Simulation summary

We ran r2SCAN+rVV10 on the etch step (*Si)2SiF2 + H2O2(g) → (*Si)SiF2(OH) + *Si(OH) (H2O2 breaking the Si-Si back bond; once the site has reacted with 1 HF) on Si(100)-(2×1) passivated with one H per dimer atom (two per dimer) (periodic surface cell, 1.18 nm² in area) and found that its zero-point correction to the reaction energy (from the separated reactants to the product) is 0.08 eV.
We ran r2SCAN+rVV10 on the reaction Br* + H* → HBr(g) (recombinative desorption) at the two atoms of one dimer (Ge-Br and Ge-H) on otherwise clean silicon (001)-(2×1) surface (slab model with a 2.36 nm² lateral cell) and found that its zero-point correction to the reaction energy (to the separated products) is -0.07 eV.